At the RPBE//rev-vdW-DF2 level, TiCl(ads) + H(ads) → Ti(ads) + HCl(ads) on Al-terminated Al₃Ti(110) (remark: a lower minimum lies just before the saddle; the top lies below the separated reactants or products) shows an activation barrier from the separately adsorbed reactants of 2.11 eV.
According to r²SCAN + transition-state theory with a kT/h prefactor, Si DB with Si_2O backbonding near the Al₂O₃/Si(001) interface (0.6 Å into the Si from interface 2, the lower (001) face of Si against Al2O3, total charge 0, reaction: Si• + H2O → Si-OH + H) (remark: one path at one site in one model; a route with other bond changes is lower; the released atom ends up bonded, not free; not checked against measurements) has a log10 of the zero-point-corrected forward rate per second (at 125 °C) of -4.4 and a log10 of the zero-point-corrected forward rate per second (at 400 °C) of 2.9.
According to r²SCAN+rVV10, a polar tetragonal (P4mm) PbTiO₃(001) slab between the (001) faces of two short-circuited platinum electrodes (17 cation planes thick, ending in TiO2, fcc Pt strained to fit the film, abrupt single-domain model, at the interface that the polarization points toward) (remark: not checked against measurements) has a distance from the film's outermost cations to the electrode's first plane of 2.05 Å, a buckling of the electrode's first plane of 0.00 Å, a Bader charge of the nearer half of the electrode of -2.00 e/nm², a mean Bader charge of the film's outermost O of -1.18 e and a greatest height of the film's O beyond its outermost cations of -0.40 Å.
According to r2SCAN meta-GGA, an O atom (bonded to 4 Zn; 3.23 Å from the defect) at an O vacancy holding one H (charge -1; as H on metal; the missing O was bonded to 1 In, 2 Ga and 1 Zn; nearest metals Ga at 1.3 Å, In at 1.7 Å, Zn at 2.7 Å, Ga at 3.1 Å and Zn at 3.3 Å) in In-Ga-Zn oxide (amorphous, 2:1:3 metal atomic ratio) (remark: such values missed their lab check; a learned potential made the glass; metals trap two of the electrons, and in HSE06 such forms are almost never as stable as charge +1) has a quadrupole coupling C_Q of ¹⁷O of 2.52 MHz and a field-gradient asymmetry η of 0.51.
According to DD-PBE0 on HSE06 geometries, a vacancy on the Si sublattice in beta-Si₃N₄ (charge -3, spin 1/2, about Cs symmetry, nucleus: Si with 4 N at 1.66 to 1.74 Å, 1.66 Å from the atom with the most spin) has a net spin on the atom (in its Voronoi cell) of 0.005 electrons.
At the r2SCAN meta-GGA level, Rh2As (Fm-3m) shows a lattice constant a of 5.692 Å. In experiments on it, a = 5.674 Å (α, anti-CaF2 type (C1)).
At the HSE06 on r²SCAN geometries level, an O atom (bonded to 2 Ga and 1 Zn; 3.56 Å from the defect) at an O vacancy holding one H (charge +1; as H on metal; the missing O was bonded to 2 Ga and 1 Zn; nearest metals Zn at 2.2 Å, Ga at 2.2 Å, Ga at 2.4 Å, Zn at 2.8 Å and Ga at 3.2 Å) in amorphous InGaZnO4 (remark: such values missed their lab check; a learned potential made the glass) shows a quadrupole coupling C_Q of ¹⁷O of 5.02 MHz.
At the DD-RSH-CAM level, a substitutional Co impurity in diamond (C) (remark: this method missed its lab check on levels) shows an emission width at 300 K (hole capture at charge -1) of 0.36 eV.
According to CCSD(T) with measured sublimation enthalpies and rev-vdW-DF2's formation energy of the solid, the reaction 2 Ru(Me-amd)2(CO)2(g) + 4 SiHCl3(g) → Ru2Si3(s) + SiCl4(g) + 4 CH3NCCH2(g) + 4 HCN(g) + 4 CO(g) + 4 H2(g) + 8 HCl(g) (Me-amd: N,N'-dimethylacetamidinate) has a reaction enthalpy at 298 K of 16.73 eV.
According to scalar-relativistic LDA, the isolated neutral Ar–Tc diatomic system (lowest electronic state found, classical scattering by the repulsive part of the potential, by centre-of-mass energy) (remark: not checked against measurements) has a momentum-transfer cross section (at 100 eV) of 3.89 Å², a momentum-transfer cross section (at 300 eV) of 2.40 Å², a momentum-transfer cross section (at 1000 eV) of 1.26 Å² and a momentum-transfer cross section (at 3000 eV) of 0.611 Å².
According to rev-vdW-DF2, CHCHC* + O* → CCHC* + OH* on Rh(111) has a C-H distance in the transition state (breaking bond) of 1.43 Å, a H-O distance in the transition state (forming bond) of 1.21 Å, a magnitude of the transition state's imaginary frequency (rigid slab) of 1493 cm-1, a net Bader charge on the adsorbate in the transition state of -1.05 e and a zero-point correction to the forward barrier of -0.15 eV.
According to ωB97M-V//ωB97X-D3(BJ), gaseous VO(OiPr)2 (name: diisopropoxooxovanadium) has a V 3d share of the extra electron's orbital in the relaxed anion of 81 %, a O 2p share of the extra electron's orbital in the relaxed anion of 15 % and a root-mean-square radius of the extra electron's orbital in the relaxed anion of 1.2 Å.